Task: estimate the r²SCAN result for AlNdGe<sub>2</sub>O<sub>7</sub> (space group P2<sub>1</sub>/c) (at 600 kelvin).
Answer: cubic forces at classical thermal displacements percent of harmonic 20, four phonon percent of heat carrying phonons scattering 10 and tunnelling percent of conductivity 21